{"compound": "orthorhombic ScHfNO2", "space_group": "No. 24", "system": "-1% isotropic strain within the (001) plane", "method": "LDA", "electron band mass [m0]": 0.56}
{"compound": "β-cristobalite SiO2", "space_group": "No. 122", "system": "-1.2% isotropic strain within the (100) plane", "method": "optB88-vdW", "electron band mass [m0]": 0.56, "experiment": "SiO2 (amorphous): electron mass = 0.5 m_e (film, tunnelling effective mass, thermally grown thin oxide, Fowler-Nordheim tunnelling)"}